Crystal, Case, Functional, Remark, Nuclear quadrupole coupling constant C_Q of ⁶⁷Zn [MHz]
InGaZnO₄ in a low-density amorphous state at 5.24 g/cm³, "Zn atom (bonded to 4 O at 1.93 to 2.03 Å) (the higher in coupling of 2 such), quenched structure 5, no defects", r²SCAN with semicore states, such values missed their lab check; a learned potential made the glass, 29.5